gaseous SeMe(vinyl) (name: methyl(vinyl)selenium) was studied in binary-encounter-Bethe (BEB) theory on G0W0 levels//ωB97X-D3(BJ) (remark: this method missed its lab check), where its maximum total EI cross section equals 13.0 Å².

A surface O atom (bonded to H and In; accepting an H bond from O, donating an H bond to O; level with the adsorbate-free surface's top heavy atom) beside the adsorbed product of the step O-Si(OEt)3* + H2O → O-Si(OH)(OEt)2* + EtOH (earlier: Si(OEt)4 binds at O-H and loses OEt as EtOH) on amorphous InGaZnO4 with 6.9 OH per nm² (coverage 0.86 per nm²) was studied in r2SCAN on r2SCAN+rVV10 geometries (remark: one small patch, and a learned potential made the glass; the surface is metastable, as it has a lower form; the product may have lower forms), where its ground-state QTAIM charge of O equals -1.31 e and its Bader atomic charge q(O) in the core-hole final state, hole charge counted equals -0.81 e.

Within r2SCAN+rVV10, an O dangling bond (backed by one Si) near the interface of amorphous SiO2 on monolayer MoS2 (2.4 Å into the amorphous SiO2 from interface 2) (remark: one site in one model; the same calculation in HSE06 missed its lab check) is found to have an energy separation from the monolayer MoS2 VBM up to the (0/-1) transition level of 0.23 eV.

Cl on O's site in amorphous Ga2O3 (at an O site originally bonded to Ga at 1.83 Å, Ga at 1.91 Å, Ga at 1.92 Å) was studied in HISS (remark: a learned potential made the glass; not checked against measurements; one site in one model; may include the glass's own relaxation), where its Fermi level, counted upwards from the conduction band minimum, at which the ion takes two electrons and parts into a neutral O vacancy and a distant ion (charge +1) equals -0.67 eV.

Within ωB97M-V/C-PCM//B3LYP-D4, the aqueous cleavage of the B-O bond of B(OH)F-OSi(OH)3 (a cluster model of borosilicate glass) by OH⁻ with N(CH3)4⁺ (3 further explicit waters, etchant at 1 mol/L, its parts already together, an alternative to the lowest path found, associative path) (remark: this method missed its lab check) is found to have a ΔG‡ at 25 °C (maximum rise in G from the reactants or any prior minimum) of 87.9 kJ/mol.

crystalline ZnSe (F-43m) containing 6.25 Cu_Zn impurities per hundred Zn sites (1.4×10²¹ cm⁻³) (periodic array of neutral dopants, at the undoped r2SCAN lattice, no spin-orbit coupling) was studied in HSE06 on r2SCAN geometries (remark: not checked against measurements; the mass is rough, as the band is strongly mixed), where its band velocity at E_F normalised to the undoped value after correction for band folding by the dopant array equals 0.96.

Within LDA, TiO2 in the rutile structure with Ga on 1 of the Ti sites and Cl on 1 of the O sites in 16 formula units (lowest arrangement found, stress-free, space group Cm, the ideal rutile cell's axes a ≤ b) (remark: the same calculation in r2SCAN+rVV10 missed its lab check; the rutile cell can't hold a distortion that may lower it; the cell is polar, so this may be a frozen ferroelectric's response; undoped rutile TiO2 comes out much too soft) is found to have a soft-mode frequency along the a axis of 66 cm⁻¹, a soft TO mode frequency for E ∥ b of 66 cm⁻¹, a frequency of the soft mode polarized along c of 50 cm⁻¹, a relative contribution of the soft mode to the lattice dielectric constant along a of 0.18, a fraction of the b-axis ionic permittivity due to the soft mode of 0.18 and a Δε_soft/ε_ion along c of 0.68.

Cl_{i} in O2Zr [Pca21] was studied in HSE (remark: a lower state may be missing; the guest may have taken a host atom's site; a charge may not be stable; the carriers may be the host's own; the host's gap may be too narrow; this method missed its lab check), where its (-2/-3) thermodynamic transition level above the valence band edge equals 5.15 eV and its (-2/-3) thermodynamic transition level below the conduction band edge equals 0.38 eV.